At the LAK with a full core hole on r²SCAN geometries level, an O atom (neighbours Zn at 1.88 Å (which has 4 O), Zn at 1.90 Å (4 O), In at 2.00 Å (5 O)) in amorphous InGaZnO4 (defect-free, quenched sample 7, 1 eV broadening, energy scale calibrated to ZnO's measured peak) (remark: such values missed their lab check; a learned potential made the glass) shows an oxygen K-edge photoabsorption onset (defined by σ reaching 0.25 Mb) of 531.54 eV, an E$_{centroid}$ (O K-edge XAS, 528–548 eV) of 538.66 eV, an O K-edge XAS peak position (1st of 3 peaks) of 536.0 eV, an O K-edge absorption peak energy (2nd of 3 peaks) of 539.1 eV and an energy position of peak 3 of 3 in the O K-edge absorption spectrum of 547.0 eV.